## amorphous SiO2 with a free OH density of 1.4 nm⁻², etch step (*O)3SiF + HF(g) + NH3(g) → (*O)2SiF2 + *OH + NH3(g) (HF breaking the Si-O back bond, with NH3 as the proton's relay), central Si with r(Si–F) = 1.58 Å and r(Si–O) = 1.62, 1.64, 1.66 Å before reaction, scissile bond 1.66 Å, A_cell = 1.45 nm²
r2SCAN+rVV10 results
remark: one patch of a glass that a learned potential made; one site of one small amorphous model; the surface is metastable, as it has a lower form
theoretical gap of the thin slab with its surface states (before the step): 5.76 eV

## bare rutile GeO2(110), etch step *OH + *OH → *O + H2O(g) (H2O forming from OH and a neighbouring OH; once the site has reacted with 2 HF), 1.07 nm² cell
HSE06-D3(BJ)//r2SCAN+rVV10 results
remark: sensitive to the slab's thickness; the initial surface may have a lower form
theoretical gap of the thin slab with its surface states (before the step): 3.58 eV
highest occupied level of the slab (before the step, relative to vacuum): -9.07 eV
lowest unoccupied level of the slab (before the step, relative to vacuum): -5.49 eV